| Formula | Symmetry | System | Theory | NH3 adsorption energy ΔE_ads in the molecular state from r2SCAN [eV] |
|---|---|---|---|---|
| trigonal Mo7Se8(10-11) slab | P3_1 | - | r2SCAN meta-GGA | -1.41 |
| VAs | P63/mmc | (10-10) surface | r2SCAN meta-GGA | -1.19 |
| monoclinic MgTi3Ta2C6(10-1) slab | C2/m | - | r2SCAN meta-GGA | -0.86 |
| AlGe14As | R3m | (10-11) surface | r2SCAN meta-GGA | -1.14 |
| triclinic Y5GaTe4(110) slab | P-1 | - | r2SCAN meta-GGA | -1.06 |
| CaCu5-type SrCu5(10-10) slab | - | - | r2SCAN meta-GGA | -0.67 |
| trigonal Nd2HfN3(10-12) slab | P-3m1 | - | r2SCAN meta-GGA | -0.76 |
| orthorhombic UHf3C4(010) slab | Cmmm | - | r2SCAN meta-GGA | -1.00 |
| hexagonal Ba3SrGe2(10-10) slab | P-62m | - | r2SCAN meta-GGA | -0.60 |
| Heusler Co2TiSn(110) slab | - | - | r2SCAN meta-GGA | -1.11 |
| tetragonal UCr4C4(130) slab | I4/m | - | r2SCAN meta-GGA | -1.03 |
| Hf3P2S2 | Cmmm | (010) surface | r2SCAN meta-GGA | -1.30 |
| Sc3GeS2 | P6322 | (11-20) surface | r2SCAN meta-GGA | -1.26 |
| tetragonal Ca2ZnN2(110) slab | I4/mmm | - | r2SCAN meta-GGA | -0.59 |
| orthorhombic UZr2C3(103) slab | Immm | - | r2SCAN meta-GGA | -0.78 |
| tetragonal Al2TeS2(110) slab | I4_1md | - | r2SCAN meta-GGA | -1.70 |
| monoclinic CaCoSi2(100) slab | P2_1/m | - | r2SCAN meta-GGA | -0.87 |
| B20 MnSi | P213 | (100) surface | r2SCAN meta-GGA | -0.98 |
| ScNi14Si | P4/mmm | (101) surface | r2SCAN meta-GGA | -1.17 |
| orthorhombic ThGeO(130) slab | Cmcm | - | r2SCAN meta-GGA | -0.97 |
| tetragonal BaTiN2(001) slab | P4/nmm | - | r2SCAN meta-GGA | -0.46 |
| Y5SnTe4 | I4/m | (001) surface | r2SCAN meta-GGA | -1.04 |
| BaSrSn | Pnma | (001) surface | r2SCAN meta-GGA | -0.71 |
| orthorhombic CaLaCoCuGe2N2(111) slab | Pmm2 | - | r2SCAN meta-GGA | -0.75 |
| tetragonal SrCu9In2(001) slab | P4/mbm | - | r2SCAN meta-GGA | -1.00 |
| hexagonal Zr3Al3C5(0001) slab | P6_3/mmc | - | r2SCAN meta-GGA | -1.25 |
| tetragonal ThAu2AlSi(112) slab | P4/nmm | - | r2SCAN meta-GGA | -1.24 |
| HoNi4Au | F-43m | (111) surface | r2SCAN meta-GGA | -0.64 |
| Ba4As2Br | R-3m | (10-110) surface | r2SCAN meta-GGA | -0.65 |
| rhombohedral Zr5C3N2(10-110) slab | R-3m | - | r2SCAN meta-GGA | -0.84 |
| cubic LuNi4Sn(100) slab | F-43m | - | r2SCAN meta-GGA | -1.13 |